First-principles data

Cl substituting for Al at the (211) twin boundary in θ-CuAl2, one solute atom per 0.74 nm² | r²SCAN (remark: not checked against measurements) | Rice-Wang change in work of separation per solute atom, solute at its most stable site on either fracture surface (negative if embrittling): -2.58 eV | work of separation with solute minus that without, per area (solute at the most stable site of either fracture surface): -0.56 J m⁻² | ΔE_seg,surf vs substitutional site in bulk CuAl2, most stable site on either fracture surface, negative if bound: -3.27 eV
interstitial H at the coincidence interface of Si-terminated CoSi2(111) with Si-terminated 3C-SiC(111), one solute atom per 1.10 nm², matched at 9:13 surface cells, rotated by 13.9°, SiC strained by 1.5% and 1.5% | PBEsol (remark: the same calculation in r2SCAN missed its lab check; an idealized interface, with no sites tried inside the SiC) | change in ideal work of separation per segregant atom, Rice-Wang thermodynamic model, segregant on the CoSi2 fracture surface (negative if embrittling): -0.50 eV
H at the coincidence interface of Ru(0001) with TiN(001), one solute atom per 1.01 nm², matched at 16:11 surface cells, rotated by 4.3°, TiN strained by 3.1% and -0.2% | RPBE (remark: the same calculation in r2SCAN missed its lab check; an idealized interface, with no sites tried inside the TiN) | Rice-Wang ΔW_sep per solute, solute retained on the cleaved Ru surface (< 0 embrittling): -0.76 eV
Ti substituting for Ru at the Σ5 (310)[001] symmetric tilt grain boundary in RuAl with the CsCl structure, one segregated atom for every 0.84 nm² of boundary | PBEsol (remark: not checked against measurements) | Rice-Wang change in work of separation per solute atom, solute at its most stable site on either fracture surface (negative if embrittling): -0.63 eV
F at the coherent interface of Ir(111) with Ru(0001), one solute atom per 0.77 nm², matched at 1:1 surface cells, rotated by 0°, Ru strained by 0.5% and 0.5% | PBEsol (remark: the same calculation in r2SCAN missed its lab check; an idealized interface, with no sites tried inside the Ru; the conductor would break within itself first) | Rice-Wang ΔW_sep per solute, solute retained on the cleaved Ru surface (< 0 embrittling): -4.84 eV
S substituting for Ni at the metastable form of the coincidence interface of Si-terminated NiSi2(111) with O-terminated α-quartz SiO2(0001), solute coverage 1 atom per 0.88 nm², 7:4 coincidence cell, 19.1° rotation, SiO2 strained 2.4% and 2.4% | PBEsol (remark: the same calculation in r2SCAN missed its lab check; an idealized interface, with no sites tried inside the SiO2; the partner has distorted; the clean interface may be only metastable; the fracture surfaces are metastable; the conductor would break within itself first; the bare oxygen-rich face may have a lower form) | change in ideal work of separation per segregant atom, Rice-Wang thermodynamic model, segregant on the NiSi2 fracture surface (negative if embrittling): -1.44 eV
Al at the coincidence interface of Cu(111) with two sheets of graphene, one solute atom per 0.66 nm², matched at 12:13 surface cells, rotated by 16.1°, graphene strained by -1.5% and -1.5% | r2SCAN+rVV10 (remark: the same calculation in r2SCAN missed its lab check; an idealized interface, with no sites tried inside the graphene) | Rice-Wang ΔW_sep per solute, solute retained on the cleaved Cu surface (< 0 embrittling): -0.14 eV | solute-induced change in work of separation, with the solute on the Cu side after fracture: -0.03 J m⁻²
Si_Ni substitutional defect at the Σ7 (321)[-111] symmetric tilt GB in NiAl (CsCl type), one segregated atom for every 0.92 nm² of boundary | PBEsol (remark: not checked against measurements) | Rice-Wang change in work of separation per solute atom, solute at its most stable site on either fracture surface (negative if embrittling): -0.45 eV
C at the (10-12)[1-210] symmetric tilt grain boundary in hcp Ru, one solute atom per 0.69 nm² | r²SCAN (remark: only its sign was checked against measurements) | Rice-Wang embrittlement energy per solute atom, signed negative for embrittlers and positive for cohesion enhancers, solute not redistributed after cleavage: -0.39 eV | change in work of separation per unit area (solute left in its as-cleaved position): -0.09 J m⁻²
B at the Σ7 (321)[-111] symmetric tilt grain boundary in fcc Ir, one solute atom per 0.83 nm² | PBEsol (remark: only its sign in r2SCAN was checked against measurements) | Rice-Wang embrittlement energy per solute atom, signed negative for embrittlers and positive for cohesion enhancers, solute not redistributed after cleavage: 0.08 eV
Zn substituting for Mo at the (112)[1-10] symmetric tilt grain boundary in C11b MoSi2, one solute atom per 0.82 nm² | r²SCAN (remark: not checked against measurements) | Rice-Wang change in work of separation per solute atom, solute at its most stable site on either fracture surface (negative if embrittling): -2.37 eV | work of separation with solute minus that without, per area (solute at the most stable site of either fracture surface): -0.46 J m⁻² | ΔE_seg,surf vs substitutional site in bulk MoSi2, most stable site on either fracture surface, negative if bound: -3.45 eV
S_Al substitutional defect at the coincidence interface between Al3Sc(111) and O-terminated SiO2(0001) (α-quartz), solute coverage 1 atom per 0.87 nm², 3:4 coincidence cell, 30° rotation, SiO2 strained 1.7% and 1.7% | PBEsol (remark: the same calculation in r2SCAN missed its lab check; an idealized interface, with no sites tried inside the SiO2; the partner has distorted; a lower structure may exist; the conductor would break within itself first; the fracture surfaces are metastable; the bare oxygen-rich face may have a lower form) | change in ideal work of separation per segregant atom, Rice-Wang thermodynamic model, segregant on the Al3Sc fracture surface (negative if embrittling): -0.17 eV
interstitial N atom at the 3C-SiC(111)/tetragonal MoSi2(110) coincidence interface with Si termination on the SiC side, solute coverage 1 atom per 0.71 nm², 4:9 coincidence cell, 0.1° rotation, SiC strained -2% and -2.3% | PBEsol (remark: the same calculation in r2SCAN missed its lab check; an idealized interface, with no sites tried inside the SiC; includes a transfer of charge that parted faces wouldn't have) | change in ideal work of separation per segregant atom, Rice-Wang thermodynamic model, segregant on the SiC fracture surface (negative if embrittling): -0.43 eV
C interstitial at the (211) twin boundary of C11b-type WSi2, one segregated atom for every 0.85 nm² of boundary | r²SCAN (remark: not checked against measurements) | Rice-Wang change in work of separation per solute atom, solute at its most stable site on either fracture surface (negative if embrittling): -1.17 eV | work of separation with solute minus that without, per area (solute at the most stable site of either fracture surface): -0.22 J m⁻² | surface binding energy of the solute with respect to an interstitial site in bulk WSi2, most stable site on either fracture surface, negative for binding: -4.06 eV
Cl replacing Ti at the (131) twin boundary in C54-phase TiSi2, solute coverage of one atom per 0.73 nm², a < b < c setting | r²SCAN (remark: not checked against measurements; a lower, rearranged form isn't counted) | Rice-Wang embrittlement energy per solute atom, signed negative for embrittlers and positive for cohesion enhancers, solute not redistributed after cleavage: -4.17 eV | change in work of separation per unit area (solute left in its as-cleaved position): -0.91 J m⁻² | as-cleaved fracture-surface segregation energy relative to substitutional solute in bulk TiSi2 (negative = attractive): -5.40 eV
O segregated to the coincidence interface between Mo(110) and body-centered cubic Ta(110), areal solute density 1/0.63 nm⁻², commensurate 9:8 surface cells, θ = 19.5°, ε(Ta) = 1.1%, 1.1% | r²SCAN (remark: this method missed its lab check; an idealized interface, with no sites tried inside the Ta; an atom of the conductor has entered the other material) | Rice-Wang ΔW_sep per solute, solute retained on the cleaved Ta surface (< 0 embrittling): -2.55 eV | solute-induced change in work of separation, with the solute on the Ta side after fracture: -0.65 J m⁻²